lone W adatom on 1.5% biaxially compressed Au(111) by transition-state theory on RPBE with r²SCAN+rVV10's prefactor (remark: not checked against measurements; the adatom is metastable, as it's lower once it enters or rearranges the surface; the prefactor is assumed, and may be tenfold off; only a scale, as the barrier is under 3 kT) => rate constant k_ex(25 °C) per path for exchange with a surface atom 2.6e+11 s⁻¹, rate constant k_ex(100 °C) per path for exchange with a surface atom 3.9e+11 s⁻¹, rate constant k_ex(250 °C) per path for exchange with a surface atom 5.9e+11 s⁻¹, rate constant k_ex(400 °C) per path for exchange with a surface atom 7.5e+11 s⁻¹
lone Pt adatom on 1.5% biaxially compressed Cu(110) by transition-state theory on RPBE with r²SCAN+rVV10's prefactor (remark: not checked against measurements; the prefactor is assumed, and may be tenfold off) => rate constant k_ex(25 °C) per path for exchange with a surface atom 2.4e+08 s⁻¹, rate constant k_ex(100 °C) per path for exchange with a surface atom 1.5e+09 s⁻¹, rate constant k_ex(250 °C) per path for exchange with a surface atom 1.1e+10 s⁻¹, rate constant k_ex(400 °C) per path for exchange with a surface atom 3.6e+10 s⁻¹
one adsorbed Fe atom on an Mo(211) substrate by transition-state theory on RPBE with r²SCAN+rVV10's prefactor (remark: the same calculation in r2SCAN+rVV10 missed its lab check on barriers; the prefactor is assumed, and may be tenfold off) => rate constant k_ex(25 °C) per path for exchange with a surface atom 2.4e-11 s⁻¹, rate constant k_ex(100 °C) per path for exchange with a surface atom 1e-06 s⁻¹, rate constant k_ex(250 °C) per path for exchange with a surface atom 0.20 s⁻¹, rate constant k_ex(400 °C) per path for exchange with a surface atom 180 s⁻¹
one adsorbed Zn atom on an Ag(100) substrate by transition-state theory on r²SCAN+rVV10 (remark: this method missed its lab check on barriers; the prefactor is assumed, and may be tenfold off) => rate constant k_ex(25 °C) per path for exchange with a surface atom 11000 s⁻¹, rate constant k_ex(100 °C) per path for exchange with a surface atom 600000 s⁻¹, rate constant k_ex(250 °C) per path for exchange with a surface atom 5.6e+07 s⁻¹, rate constant k_ex(400 °C) per path for exchange with a surface atom 6.9e+08 s⁻¹
one adsorbed Bi atom on an Pd(100) substrate by transition-state theory on RPBE with PBEsol's prefactor (remark: the same calculation in r2SCAN+rVV10 missed its lab check on barriers; the program warned about an electronic state; the slab's magnetism may be an artefact; the prefactor is assumed, and may be tenfold off) => rate constant k_ex(25 °C) per path for exchange with a surface atom 5.9e-05 s⁻¹, rate constant k_ex(100 °C) per path for exchange with a surface atom 0.12 s⁻¹, rate constant k_ex(250 °C) per path for exchange with a surface atom 770 s⁻¹, rate constant k_ex(400 °C) per path for exchange with a surface atom 97000 s⁻¹
single Co adatom on the Ru(0001) surface alloy with 25 at.% Ge in the outermost layer by transition-state theory on r²SCAN+rVV10 with PBEsol's prefactor (remark: not checked against measurements; the slab's magnetism may be an artefact; the added element's arrangement is assumed; the prefactor is assumed, and may be tenfold off) => rate constant k_ex(25 °C) per path for exchange with a surface atom 1.4e-05 s⁻¹, rate constant k_ex(100 °C) per path for exchange with a surface atom 0.043 s⁻¹, rate constant k_ex(250 °C) per path for exchange with a surface atom 410 s⁻¹, rate constant k_ex(400 °C) per path for exchange with a surface atom 67000 s⁻¹